Within r2SCAN, CoNi3Be4 (Im-3m) is found to have a r2SCAN resistivity of a square wire of width 8 nm at room temperature of 28.1 uOhm cm. Mg4Ge (P4/nmm) was studied in vdW-DF-cx, where its mass density equals 2.51 g/cm^3 and its N(EF) equals 0.314 per eV per atom. Within r²SCAN+D4, Nb2S3I4 (C2) is found to have a rigidity modulus of 6 GPa and a Young's modulus of elasticity of 14 GPa. Within r²SCAN+U, SrMgMnO3 (Imm2) is found to have a magnetic moment of 0.00 μB/atom. Within r2SCAN, CsSbO3 (Fd-3m) is found to have a mass density of 6.29 g/cm^3, a decomposition energy ΔEd (compound minus competing phases) of 128 meV atom⁻¹ and an energy of cohesion of 3.90 eV atom⁻¹. Y5Pt2In4 (Pbam) was studied in r²SCAN, from the optical spectrum, where its plasma frequency of the conduction electrons equals 3.01 eV. The (01-1) face of Ta6O (P-1) was studied in r2SCAN, where its vacuum work function equals 3.83 eV. chalcopyrite-type CuPN2 (carriers: holes) was studied in a thermal average over PBEsol's bands (fitted to HSE06's, with spin-orbit coupling), where its hole conductivity effective mass (HSE06 bands) equals 2.740 m_e. Within r²SCAN+rVV10, the (201) face of CaSnTe2 (C2/m) is found to have a surface energy σ of 0.46 J/m². MgP2N4 (I-42d) was studied in r2SCAN, where its cell volume per atom equals 9.6 Å³ per atom. LiO3 (Imm2) was studied in r²SCAN, with HSE06's ε∞, where its static dielectric constant κ equals 7.8. Within r2SCAN, Li2Tl12TiNb6O24 (C2/m) is found to have a calculated Kane energy parameter of the lowest vertical band-to-band transition of 0.11 eV. Within r²SCAN+rVV10, the (0001) face of WMoTe4 (P-6m2) is found to have a surface energy σ of 0.17 J/m². BaCu6O4 (Pbcn) was studied in r²SCAN+U, where its rigidity modulus equals 9 GPa and its Young's modulus of elasticity equals 25.7 GPa. CuAl4 (P4/nmm) was studied in r2SCAN, where its cell volume per atom equals 15.8 Å³ per atom. When NdTiTaO6 (phase not stated) is measured, the static permittivity is 43.1 (ceramic, microwave frequency). NdTiTaO6 (Pna21) was studied in r²SCANh, where its static dielectric constant κ equals 51.2. InPS (P2_13) was studied in r2SCAN, where its rigidity modulus equals 28 GPa and its Young's modulus of elasticity equals 75 GPa. Within r2SCAN, Mg2Si5O12 (Ima2) is found to have a high-frequency dielectric constant of 2.22, a wavenumber of the lowest optical phonon at the Γ point of 30 cm^-1 and a wavenumber of the highest vibrational mode at the Brillouin zone center with TO–LO splitting of 1274 cm^-1. Within r2SCAN, IrPTe (P2_13) (temperature: 300) is found to have a maximum directional lattice thermal conductivity at room temperature from the Boltzmann transport equation with r2SCAN of 36.32 W m⁻¹ K⁻¹, a lattice contribution to the thermal conductivity at room temperature (directional average, single isotope per element, r2SCAN + BTE) of 39.09 W m⁻¹ K⁻¹, a four-phonon contribution to the total scattering rate of heat-carrying phonons at room temperature (r2SCAN) of 4 %, a Λ at κ_cum/κL = 0.5 (r2SCAN phonon BTE, 300 K) of 166.5 nm, a κL along a at room temperature (BTE, r2SCAN) of 36.32 W m⁻¹ K⁻¹ and a b-axis κl at room temperature obtained by solving the BTE with the r²SCAN functional of 36.32 W m⁻¹ K⁻¹. Ca4CdO5 (I4/m) was studied in r2SCAN, where its incompressibility equals 122 GPa. Within r²SCAN+rVV10, BaSr2CaSnSeS4 (Pmn21) is found to have a calculated Eg (direct) of 0.69 eV. Experimentally, TbCo3B2 (P6/mmm) has a saturation moment per atom of 1.15 μB. Within r²SCAN+rVV10, TbCo3B2 (P6/mmm) (remark: 4f moments left out) is found to have a magnetic moment of 0.00 μB/atom. Within r2SCAN, Si4C4O (P-3m1) is found to have a calculated VBM–CBM gap of 2.04 eV. The (10-12) face of HfTiN2 (P6_3/mmc) was studied in r2SCAN, where its vacuum work function equals 3.01 eV. As measured, TiO2 (P42/mnm) has a formation enthalpy of -944 kJ/mol (rutile, 298 K). rutile TiO2 was studied in HSE06+D3, where its E_f equals -3.19 eV atom⁻¹. LiGaTi2O6 (C2/m) was studied in DD-r²SCANH with spin-orbit coupling, where its calculated VBM–CBM gap equals 5.27 eV. Within r2SCAN, KCa3Nb4O12 (Im-3) is found to have a mass density of 4.84 g/cm^3, a decomposition energy ΔEd (compound minus competing phases) of 22 meV atom⁻¹, an energy of cohesion of 6.36 eV atom⁻¹ and a N(EF) of 0.23 per eV per atom. IrPtP4 (Pbca) (temperature: 300) was studied in r2SCAN, where its four-phonon contribution to the total scattering rate of heat-carrying phonons at room temperature (BTE, r2SCAN) equals 1.8 % and its Λ at κ_cum/κL = 0.5 (r2SCAN phonon BTE, 300 K) equals 258.8 nm. Within r²SCAN+U, AlIr5V6O24 (Imm2) is found to have a mass density of 6.41 g/cm^3 and a decomposition energy ΔEd (compound minus competing phases) of 63 meV atom⁻¹. AuSi (Pmma) was studied in r2SCAN, where its magnetic moment equals 0.00 μB/atom. Li2BeSiO4 (I-4) was studied in r2SCAN, where its magnetic moment equals 0.00 μB/atom. The (112) face of CoNiSi4 (P4/mmm) (non-spin-polarized) was studied in r2SCAN, where its vacuum work function equals 5.04 eV.